Computed values

HSE06 run on Hg3Be3Se4Te2 (P3m1) finished: calculated smallest direct gap = 0.375 eV, hole mass (harmonic mean over directions) = 0.249 m_e
HSE06+D3(BJ) run on Te2Se (R3m), +1.2% biaxial strain in the (0001) plane finished: calculated band gap = 0.6 eV
PBEsol run on HfTi2VN4 (P3m1) finished: elastic constant C33 = 635.3 GPa, elastic constant C44 = 99.84 GPa, Poisson's ratio (Hill average) = 0.280, longitudinal speed of sound in a polycrystal = 7.764 km/s, transverse speed of sound in a polycrystal = 4.292 km/s, elastic Debye temperature = 670.0 K
LDA run on 3R-AgInO2, -1% uniaxial strain along [11-20] finished: energy relative to the unstrained cell = 0.605 meV/atom, uniaxial stress, positive in tension = -1.356 GPa
SevenNet-0 (machine-learned potential) run on RbKAu2C4 (P-4m2) finished: formation energy = 0.1 eV per atom
r2SCAN run on Cd2HgZn2S5 (R3m) finished: formation energy = -0.7 eV per atom
SevenNet-l3i5 (machine-learned potential) run on ScAgCd2 (Fm-3m), -0.8% biaxial strain in the (111) plane finished: volume = 20 Å³ per atom
PET-MAD-S 1.6 (machine-learned potential) run on Li4AgCl5 (R3m), -2% uniaxial strain along [1-100] finished: energy relative to the unstrained cell = 0.565 meV/atom, uniaxial stress, positive in tension = -0.388 GPa
Stillinger-Weber (force field) run on HgZn3S2Te2 (P3m1) (remark: without LO-TO splitting) finished: highest zone-center phonon frequency = 418 cm⁻¹
PBEsol run on Ba5In (P4/mmm), -2.4% biaxial strain in the (100) plane finished: density of states within about 0.2 eV of the Fermi level = 1.506 states/eV per atom, energy relative to the unstrained cell = 4.681 meV/atom, mean in-plane stress, positive in tension = -0.607 GPa
PBEsol run on CsN2 (I4/mmm), on the lattice of CsO2 finished: resistivity times mean free path, ρλ (in the basal plane) = 21.47 10⁻¹⁶ Ω m², resistivity times mean free path, ρλ (along c) = 11.61 10⁻¹⁶ Ω m²
r2SCAN run on Rb2VF4 (I4/mmm), +0.5% biaxial strain in the (001) plane finished: net magnetic moment = 0.0 μB per atom
PBEsol0 run on KGeO6I (P312), -1.2% uniaxial strain along [1-100] finished: calculated band gap = 5.8 eV
HSE12s run on Pd5Sn (C2/m), -3% biaxial strain in the (010) plane finished: volume = 15 Å³ per atom
SevenNet-0 (machine-learned potential) run on CsCl-type RhIn (Pm-3m), -3% biaxial strain in the (001) plane, other dimensions held finished: energy relative to the unstrained cell = 34.76 meV/atom, mean in-plane stress, positive in tension = -11.84 GPa
HSE06 run on CaV2Ga4 (I4/mmm) finished: calculated band gap = 0.0 eV